DFT results

## β-Ga2O3 in C2/m, C_O-Ge_Ga, charge 0, spin 1/2, on the Ga site with 4 O at a mean 1.84 Å and the O site with 3 Ga at a mean 1.87 Å, about C1 symmetry, nucleus: C with 1 Ge at 1.83 Å and 2 Ga at 1.89 to 1.93 Å, part of the defect and with the most spin
HSE06 hybrid DFT results
isotropic HFCC for ¹³C: 87.1 MHz
b(¹³C) (where A∥ = a + 2b): 71.1 MHz
Voronoi spin population of the atom: 0.810 electrons
site-projected net spin of s character (PAW sphere): 0.026 electrons
net p-electron spin within the atom's projector augmented-wave sphere: 0.400 electrons

## clean Cu(111), band of the C-C stretch of CH bonded to two C (mixed with the bend of CH bonded to two C; the highest in wavenumber of 3 such; 2 modes per cell) at the reacting site after the step aniline → NHPh* + H* (aniline dissociates at a bond to H), supercell cross-section 0.9 nm²
r2SCAN+rVV10 results
remark: the product may have lower forms
portion of the band attributable to the stated motion: 62 %

## N diffusion along the coincidence interface of Mo(110) with TiN(001), 12:10 heterointerface supercell, azimuthal angle 26.2°, misfit strain of -1.9% and -4.1% accommodated in TiN
RPBE results
remark: the same calculation in r2SCAN missed its lab check; an idealized interface
Q along [-111] (formation + migration): 1.50 eV
Q along [1-12] (formation + migration): 1.55 eV
minimum activation energy over directions, referenced to bulk diffusion: 0.82 eV
Qgb − Qv + E_seg (minimum over directions, E_seg < 0 for segregation): -1.30 eV

## GaN, Ge_Ga-Mn_Ga, ground-state configuration in each charge state
DD-r2SCAN results
remark: the pair may not be bound; not checked against measurements
lowest eigenvalue of the elastic dipole tensor in charge state +2, with the Fermi level at the VBM (positive for lattice expansion): -6.8 eV
elastic dipole tensor, middle principal component, q = +2, EF at VBM, positive if the defect expands the lattice: -0.1 eV
largest principal value of the elastic dipole tensor in charge state +2 with the Fermi level at the VBM (positive for lattice expansion): 6.5 eV